DFT results

formula; space group; system; functional; remark; result
MnNi₃Sn₈; P422, No. 89; -; r2SCAN meta-GGA; -; formation enthalpy -0.01 eV/atom
ordered Al₁.₅Ga₂.₅C₃; Pm, No. 6; -; HSE06 hybrid DFT; doubtful: it includes the strain energy of another functional's geometry; ΔH_mix relative to Al₄C₃ (R3̄m) and Ga₄C₃ (R3̄m) 10.05 meV/atom
Co2AgAl; P3m1; (11-20) surface, 6.7 Å film; HSE06 hybrid DFT; -; work function Φ 4.18 eV
Ba₂Au₃; R3̄m, No. 166; -; rMGGAC; -; N(E) within ~0.2 eV of EF 0.518 states/eV per atom
NbSi₇C₈; P4̄m2, No. 115; neutral vacancy on the Nb sublattice, 64-atom supercell, referenced to the pure elements; r2SCAN+D3(BJ)-ATM+SOC; -; formation energy E_f 2.47 eV
CuAuO₂; P6₃/mmc, No. 194; -; GGA-PBEsol; doubtful; lowest Γ-point phonon frequency excluding acoustic modes (imaginary reported as negative) 51.52 cm-1
MnIn₂SnO₆; R3̄, No. 148; neutral interstitial F atom, 30-atom supercell; BEEF-vdW; not the ground state; "N(E) within ~0.4 eV of EF 0.104 states/eV per atom; DOS spin polarization near EF 96.62 %; net μ_spin per cell 13.97 μB; largest local magnetic moment (spin contribution) 4.492 μB"
Mn23C6; Fm-3m; Cu substituting for Mn (12-fold site), 1 in 23; r2SCAN meta-GGA; doubtful; substitution energy E_sub -0.22 eV
TlSe-type InGaSe2; I4/mcm; Hg substituting for Ga, 1 in 8; AM05; doubtful: it includes the strain energy of another functional's geometry; substitution energy E_sub 1.05 eV
BiSeI; P2₁/m, No. 11; Te atom occupying an I lattice site, 1 in every 8 substituted; r2SCAN+D3(BJ); doubtful; "net μ_spin per cell 0.339 μB; largest local magnetic moment (spin contribution) 0.156 μB"
RuRh₃; P6₃/mmc, No. 194; -; HSE06 hybrid DFT; -; calculated band-gap energy 0.00 eV
SnTeS4; C2/m; sheet, 3 layers; r2SCAN+D3(BJ); doubtful; electron effective mass m* 0.41 mₑ
NbVP; P31m, No. 157; neutral vacancy on the Nb sublattice, 27-atom supercell; r2SCAN meta-GGA; -; N(E) within ~0.4 eV of EF 0.755 states/eV per atom
AlPd₁₁Sn₄; Amm2, No. 38; short dopant–dopant distance; SG4; doubtful: it includes the strain energy of another functional's geometry; defect–defect interaction energy (negative if attractive) 0.766 eV
ordered HfTaS₀.₅Se₃.₅; P3m1, No. 156; Sc atom occupying a Ta lattice site (next to 3 S and 3 Se), 1 in every 6 substituted; r2SCAN meta-GGA; doubtful: it includes the strain energy of another functional's geometry; substitution energy E_sub -2.75 eV
TiPt₂Al; P4/mmm, No. 123; -; MS-B86bl; -; "N(E) within ~0.2 eV of EF 0.676 states/eV per atom; mean Fermi velocity ⟨vF⟩ 3.659 10⁵ m/s"
Ti₂Mo₃Si₄; P2₁/c, No. 14; Bi atom occupying a Si lattice site (next to 4 Mo, 1 Si and 4 Ti), 1 in every 16 substituted; PET-OMAD-S (machine-learned potential); -; substitution energy E_sub 3.18 eV
MnPt₂Zn₈(010) surface; Immm, No. 71; film 10.5 angstroms in thickness; HISS; not the ground state; work function Φ 4.39 eV
ordered Cd₀.₆Hg₀.₄S₀.₆Se₀.₄(100) surface; C2, No. 5; film 9.4 angstroms in thickness; r2SCAN meta-GGA; -; CBM depth below vacuum 4.59 eV
ScVO3; R-3; -; DFT-LDA; -; magnetization M 0.40 Bohr magnetons per atom
IrRhCoNi(112̄0) surface; R3m, No. 160; film 6.6 angstroms in thickness; GGA-PBEsol; -; work function Φ 4.68 eV
TaAu5; -; (10-10) film, about 13 Å thick ({11-20} on the underlying hexagonal axes), with Pd for the outermost Au; HSE06 hybrid DFT; -; work function Φ 4.49 eV
Ba2Pt; R-3m; (11-20) surface, 6.8 Å film; WC; -; N(E) within ~0.2 eV of EF 0.673 states/eV per atom
Sb2Se3; -; sheet; HSE06 hybrid DFT; -; "calculated maximum gap around the Fermi energy 1.698 eV; calculated HOMO-LUMO gap 1.698 eV"